the junction between ZnCdSe (Zn content 18.75%) and MgSe (substrate: Zn0.125Cd0.875Se(001)) was studied in HSE06 with spin–orbit coupling, where its conduction band offset (MgSe relative to Zn0.1875Cd0.8125Se) equals 1.20 eV, its valence band offset (Zn0.1875Cd0.8125Se relative to MgSe) equals 0.743 eV, its computed energy gap of Zn0.1875Cd0.8125Se equals 1.48 eV and its computed energy gap of MgSe equals 3.42 eV.

Ge0.875Sn0.125/Si0.3125Ge0.6875 on Si0.3125Ge0.6875(001) was studied in HSE06 with spin–orbit coupling, where its conduction band offset (Si0.3125Ge0.6875 relative to Ge0.875Sn0.125) equals 0.0226 eV, its valence band offset (Ge0.875Sn0.125 relative to Si0.3125Ge0.6875) equals 0.577 eV and its computed energy gap of Si0.3125Ge0.6875 equals 0.931 eV.

Si0.5625Ge0.34375Sn0.09375/Si on Si0.75Ge0.25(001) was studied in HSE06 with spin–orbit coupling, where its conduction band offset (Si relative to Si0.5625Ge0.34375Sn0.09375) equals -0.253 eV, its valence band offset (Si0.5625Ge0.34375Sn0.09375 relative to Si) equals 0.543 eV, its computed energy gap of Si0.5625Ge0.34375Sn0.09375 equals 0.671 eV and its computed energy gap of Si equals 0.961 eV.

Within HSE06 with spin–orbit coupling, the junction between In0.375Al0.625As0.625Sb0.375 and In0.4375Al0.5625As0.6875Sb0.3125 (substrate: In0.125Al0.875Sb(001)) is found to have a conduction band offset (In0.4375Al0.5625As0.6875Sb0.3125 relative to In0.375Al0.625As0.625Sb0.375) of -0.110 eV, a valence band offset (In0.375Al0.625As0.625Sb0.375 relative to In0.4375Al0.5625As0.6875Sb0.3125) of -0.0318 eV, a computed energy gap of In0.375Al0.625As0.625Sb0.375 of 0.940 eV and a computed energy gap of In0.4375Al0.5625As0.6875Sb0.3125 of 0.799 eV.

InAs/In0.25Al0.75As0.3125Sb0.6875 on InP(001) was studied in HSE06 with spin–orbit coupling, where its conduction band offset (In0.25Al0.75As0.3125Sb0.6875 relative to InAs) equals 1.12 eV, its valence band offset (InAs relative to In0.25Al0.75As0.3125Sb0.6875) equals -0.262 eV, its computed energy gap of InAs equals 0.319 eV and its computed energy gap of In0.25Al0.75As0.3125Sb0.6875 equals 1.18 eV.

the junction between GaAsP (P content 6.25%) and InAlP (In content 6.25%) (substrate: GaAs(001)) was studied in HSE06 with spin–orbit coupling, where its conduction band offset (In0.0625Al0.9375P relative to GaAs0.9375P0.0625) equals -0.288 eV, its valence band offset (GaAs0.9375P0.0625 relative to In0.0625Al0.9375P) equals 0.853 eV, its computed energy gap of GaAs0.9375P0.0625 equals 1.35 eV and its computed energy gap of In0.0625Al0.9375P equals 1.92 eV.

In0.5Ga0.5As/Al0.5Ga0.5As0.4375Sb0.5625 on InP(001) was studied in HSE06 with spin–orbit coupling, where its conduction band offset (Al0.5Ga0.5As0.4375Sb0.5625 relative to In0.5Ga0.5As) equals 0.963 eV, its valence band offset (In0.5Ga0.5As relative to Al0.5Ga0.5As0.4375Sb0.5625) equals -0.227 eV, its computed energy gap of In0.5Ga0.5As equals 0.652 eV and its computed energy gap of Al0.5Ga0.5As0.4375Sb0.5625 equals 1.39 eV.

Within a dielectric-dependent hybrid with spin–orbit coupling, β-Al0.75In0.25GaO3/β-AlGaO3 on β-AlGaO3(010) is found to have a conduction band offset (β-AlGaO3 relative to β-Al0.75In0.25GaO3) of 0.654 eV, a computed energy gap of β-Al0.75In0.25GaO3 of 5.66 eV and a computed energy gap of β-AlGaO3 of 6.41 eV.